Calculated properties

With DFT (PBE), we obtain for KBiF6 (Fm-3m) a net magnetic moment μ of 0.0 μB/atom.

Calculations on ZnFe4N5 (I-4) with r2SCAN meta-GGA yield a net magnetic moment μ of 0.0 μB/atom.